Task: estimate the transition-state theory on optB88-vdW//r2SCAN+rVV10 result for the reaction O-[C3H9Si]* + HfCp(OMe)3 → O-Hf(C5H5)(OMe)2* + [C3H9Si]OMe (HfCp(OMe)3 = (cyclopentadienyl)trimethoxohafnium) at a full inhibitor layer of (dimethylamino)trimethylsilane (bound by SiMe3(NMe2) + H* → SiC3H9* + C2H7N; 2.8 per nm²) on amorphous SiO2 with 4.1 OH per nm² (1.45 nm² cell, gas at 10 Pa) (remark: not checked against measurements; one patch of a glass that a learned potential made; the slab has a lower form; with estimated vibrations).
Answer: log10 of the net rate per site in s⁻¹, ignoring competing reactions (150 °C) -16.2, log10 of the net rate per site in s⁻¹, ignoring competing reactions (250 °C) -14.5 and log10 of the net rate per site in s⁻¹, ignoring competing reactions (350 °C) -13.3

Task: estimate the transition-state theory on rev-vdW-DF2//r2SCAN+rVV10 result for the reaction SiH(NMe2)3 → Si(NMe2)3* + H* (SiH(NMe2)3 = tris(dimethylamino)silane) at a full inhibitor layer of (dimethylamino)trimethylsilane (bound by SiMe3(NMe2) → SiC5H14N* + ½ H2; 1.9 per nm²) on bare Ru(0001) (1.57 nm² cell, gas at 10 Pa) (remark: not checked against measurements; from a constrained structure, not a true saddle; the inhibitors move aside, over an unknown barrier; the top may be a constrained point on the way into the layer; with estimated vibrations).
Answer: log10 of the net rate per site in s⁻¹, ignoring competing reactions (150 °C) -7.4, log10 of the net rate per site in s⁻¹, ignoring competing reactions (250 °C) -6.4 and log10 of the net rate per site in s⁻¹, ignoring competing reactions (350 °C) -5.7

Q: What does transition-state theory on rev-vdW-DF2//r2SCAN+rVV10 give for the reaction C5H9O2* + H2O → tBuCOOH + OH* at a full inhibitor layer of pivalic acid (bound by tBuCOOH + NH2* → C5H9O2* + NH3; 3.4 per nm²) on non-crystalline Si3N4 with 4.3 surface NH2 and 4.3 surface NH per square nanometer (at a gas pressure of 10 Pa, in a 1.16 nm² simulation cell) (remark: r2SCAN+rVV10 missed its lab check on layers' densities and losses; a higher saddle may lie on the way; its edge-sharing tetrahedra may be unusually reactive; one patch of a glass that a learned potential made; the loss may only thin the layer; the slab has a lower form)?
A: The log10 of the net rate per site in s⁻¹, ignoring competing reactions (150 °C) is -8.0, the log10 of the net rate per site in s⁻¹, ignoring competing reactions (250 °C) is -6.6, the log10 of the net rate per site in s⁻¹, ignoring competing reactions (350 °C) is -5.6 and the log10 of the net rate per site in s⁻¹, ignoring competing reactions (450 °C) is -4.8.

Task: estimate the transition-state theory on ωB97M-V//r2SCAN+rVV10 result for the reaction SiH4 → SiH3* + H* on amorphous Al2O3 with 7.2 OH/nm² (at a gas pressure of 10 Pa, in a 1.11 nm² simulation cell) (remark: r2SCAN+rVV10 missed its lab check on sticking probabilities; includes a surface proton's move; one patch of a glass that a learned potential made; the product can fall back, so it assumes a further step that takes 1 s; the slab has a lower form; with estimated vibrations).
Answer: log10 of the net rate per site in s⁻¹, ignoring competing reactions (150 °C) -15.8, log10 of the net rate per site in s⁻¹, ignoring competing reactions (250 °C) -15.4, log10 of the net rate per site in s⁻¹, ignoring competing reactions (350 °C) -15.2 and log10 of the net rate per site in s⁻¹, ignoring competing reactions (450 °C) -15.0